{"formula": "interstitial O near the interface of amorphous HfO2 on amorphous In2O3", "case": "6.8 Å into the amorphous In2O3 from interface 1, bonded to 1 In + 2 O at charge +2, bonded to 4 In at charge -2", "xc": "HSE06", "remark": "one site in one model; the glass itself may hold the carrier; the defect moves or rebonds away from this site; its depth differs with its charge; this method missed its lab check", "trap energy ET − EV for the +2/0 transition, with respect to the a-In2O3 valence band [eV]": 1.50, "separation between the amorphous In2O3 conduction-band edge and the +2/0 trap level, EC − Et [eV]": 0.54, "trap energy ET − EV for the +2/0 transition, with respect to the a-HfO2 valence band [eV]": 1.73, "separation between the amorphous HfO2 conduction-band edge and the +2/0 trap level, EC − Et [eV]": 3.82}